{"compound": "OsSbSe", "space_group": "P21/c", "system": "O on Se's site", "method": "r²SCAN with HSE06 band edges", "remark": "further charges may be stable", "(0/-2) CTL above the VBM [eV]": 1.38, "(0/-2) CTL below the CBM [eV]": 0.41}